First-principles data

* Rb2Ce2ZrSe6 in C2/m: r2SCAN+rVV10 shifted to the HSE06 gap calculated onset above band gap 0.31 eV, onset of direct absorption at 10 per μm 4.63 eV, direct absorption at 589 nm 0.00 per μm, efficiency of an ideal solar cell 0.5 μm thick by direct absorption 4.6 %
* Tl2BaTe2 in R-3m: r2SCAN shifted to the HSE06 gap+SOC calculated onset above band gap 0.14 eV, onset of direct absorption at 10 per μm 2.22 eV, direct absorption at 589 nm 7.2 per μm, efficiency of an ideal solar cell 0.5 μm thick by direct absorption 27.1 %
* Ca2ZnBiAs in P21/m: r2SCAN+rVV10 shifted to the HSE06 gap calculated onset above band gap 0.17 eV, onset of direct absorption at 10 per μm 1.78 eV, direct absorption at 589 nm 26 per μm, efficiency of an ideal solar cell 0.5 μm thick by direct absorption 20.7 %
* KTlZrS3 in P21/m: r2SCAN+rVV10 shifted to the HSE06 gap calculated onset above band gap 0.27 eV, onset of direct absorption at 10 per μm 2.70 eV, direct absorption at 589 nm 2.2 per μm, efficiency of an ideal solar cell 0.5 μm thick by direct absorption 20.1 %
* ordered TlYTe1.5Se0.5 in P3m1: r2SCAN+rVV10 shifted to the HSE06 gap calculated onset above band gap 1.48 eV, onset of direct absorption at 10 per μm 2.96 eV, direct absorption at 589 nm 0.00 per μm, efficiency of an ideal solar cell 0.5 μm thick by direct absorption 3.8 %
* ScV2O6 in Cm: r2SCAN+U shifted to the HSE06 gap calculated onset above band gap 0.01 eV, onset of direct absorption at 10 per μm 2.52 eV, direct absorption at 589 nm 0.00 per μm, efficiency of an ideal solar cell 0.5 μm thick by direct absorption 13.5 %
* C13H10N4S in C2/c: r2SCAN+rVV10 shifted to the HSE06 gap calculated onset above band gap 0.02 eV, onset of direct absorption at 10 per μm 2.68 eV, direct absorption at 589 nm 0.00 per μm, efficiency of an ideal solar cell 0.5 μm thick by direct absorption 12.1 %
* Ag2SnTeS2 in Cmc21: r2SCAN+rVV10 shifted to the HSE06 gap calculated onset above band gap 0.03 eV, onset of direct absorption at 10 per μm 2.04 eV, direct absorption at 589 nm 12 per μm, efficiency of an ideal solar cell 0.5 μm thick by direct absorption 31.6 %
* Cs2CeI2Br4 in I4/mmm: r2SCAN+rVV10 shifted to the HSE06 gap calculated onset above band gap 0.32 eV, onset of direct absorption at 10 per μm 2.94 eV, direct absorption at 589 nm 0.00 per μm, efficiency of an ideal solar cell 0.5 μm thick by direct absorption 12.2 %
* RbNaRhCl6 in P312: r2SCAN+rVV10 shifted to the HSE06 gap calculated onset above band gap 0.19 eV, onset of direct absorption at 10 per μm 1.57 eV, direct absorption at 589 nm 2.9 per μm, efficiency of an ideal solar cell 0.5 μm thick by direct absorption 24.0 %
* IrTe2Br in R3m: r2SCAN shifted to the HSE06 gap+SOC calculated onset above band gap 1.03 eV, onset of direct absorption at 10 per μm 1.73 eV, direct absorption at 589 nm 26 per μm, efficiency of an ideal solar cell 0.5 μm thick by direct absorption 6.1 %
* ReGaSi in P4/nmm: r2SCAN shifted to the HSE06 gap calculated onset above band gap 0.62 eV, onset of direct absorption at 10 per μm 2.16 eV, direct absorption at 589 nm 7.6 per μm, efficiency of an ideal solar cell 0.5 μm thick by direct absorption 13.3 %
* SrMgBiI in R-3m: r2SCAN shifted to the HSE06 gap+SOC calculated onset above band gap 0.28 eV, onset of direct absorption at 10 per μm 2.55 eV, direct absorption at 589 nm 5.5 per μm, efficiency of an ideal solar cell 0.5 μm thick by direct absorption 24.4 %
* Ba3SnNb2O9 in P-3m1: r2SCAN shifted to the HSE06 gap calculated onset above band gap 0.11 eV, onset of direct absorption at 10 per μm 2.67 eV, direct absorption at 589 nm 0.65 per μm, efficiency of an ideal solar cell 0.5 μm thick by direct absorption 18.1 %
* Ag2SeO4 in Fddd: r2SCAN shifted to the HSE06 gap calculated onset above band gap 0.59 eV, onset of direct absorption at 10 per μm 4.41 eV, direct absorption at 589 nm 0.00 per μm, efficiency of an ideal solar cell 0.5 μm thick by direct absorption 6.8 %
* tetragonal CdP2: r2SCAN shifted to the HSE06 gap calculated onset above band gap 0.31 eV, onset of direct absorption at 10 per μm 2.71 eV, direct absorption at 589 nm 0.00 per μm, efficiency of an ideal solar cell 0.5 μm thick by direct absorption 12.1 %